DFT results

Crystal, Space group, Case, Functional, Remark, ⁹¹Zr anisotropic hyperfine coupling constant b (A∥ = a + 2b) [MHz]
monoclinic ZrO₂, P2₁/c, "vacancy-niobium pair (V_O–Nb_Zr), charge -1, spin 1, on the O site with 4 Zr at a mean 2.21 Å, about C1 symmetry, nucleus: Zr with 6 O at 2.08 to 2.20 Å, 3.31 Å from the atom with the most spin", PBEsol on HSE06 geometries, hardly checked against measurements for such a metal; the isotropic part lacks core polarization, 1.53